## NaScAsH (#186), at the lattice parameters of NaAlAsH
HSE06 results
calculated smallest direct gap: 2.470 eV

## Zn3Bi2S2Cl8 (#12)
rev-vdW-DF2+U results
calculated smallest direct gap: 2.784 eV

## Ta2S5 (#15)
r2SCAN results
calculated smallest direct gap: 0.808 eV

## Zn2HfGeO6 (#146)
r2SCAN results
calculated smallest direct gap: 3.253 eV

## CS2 (#136), at p = 2 GPa
HSE06 results
calculated smallest direct gap: 3.365 eV

## C8H8I4 (#14), at the lattice parameters of C8H8Br4
HSE06+D3 results
calculated smallest direct gap: 3.483 eV
hole mass (harmonic mean over directions): 0.997 m_e

## CsHgGaF6 (#149)
MGGAC results
calculated smallest direct gap: 4.331 eV

## CaSnCl4 (#12)
HSE06 results
calculated smallest direct gap: 3.908 eV